Simulation summary

PET-OMat-S (machine-learned potential) predicts that the (100) surface of FeCoB2 (Pmn21) (9.0 Å film) has a surface energy of 3.0 J m⁻².